[ωB97M-V/SMD//B3LYP-D4] TS1 for Ga–As cleavage by H3PO4 in the GaAs cluster model Ga(OH)2(H2O)-AsH2 in aqueous solution, 3 further explicit waters, etchant at 1 mol/L, a path on which the metal first binds the new group; at this point: Ga-O forms: Ga-As Wiberg bond order (bond to the leaving group) = 1.01, central Ga atomic charge (IAO) = 1.04 e, q_IAO(leaving As) = -0.07 e, Wiberg bond index of the forming Ga–O bond = 0.12